formula & symmetry & theory & shear modulus [GPa] & Young's modulus [GPa] \\
\hline
triclinic distrontium divanadate & - & r2SCAN & 25 & 67 \\
orthorhombic FeTaW$_6$Se$_{16}$ & Amm2 & r2SCAN+rVV10 & 33 & 80 \\
orthorhombic Zr$_3$Fe$_2$Ge$_2$Si & Cmcm & r2SCAN & 81 & 203 \\
trigonal TmMgScCS$_2$ & P3m1 & r2SCAN & 78 & 189 \\
monoclinic Dy$_{10}$TiSi$_9$O$_{34}$ & Cm & r2SCAN & 58 & 153 \\
monoclinic Y$_2$C$_2$Te & C2/m & r2SCAN+rVV10 & 43 & 109 \\
monoclinic Li$_4$GaAl$_3$O$_8$ & C2 & r2SCAN & 51 & 131 \\
orthorhombic Mo$_{11}$TcGe$_{12}$Si$_{12}$ & Amm2 & r2SCAN & 165 & 387 \\